Calculated properties

With PBEsol, we obtain for SnHgSTe (Pmm2) an average volume per atom of 27.0 Å^3/atom.

Calculations on AuAlAsI (R3m) ((0001)-plane biaxial strain: +0.8%) with PBE yield an average volume per atom of 28.7 Å^3/atom.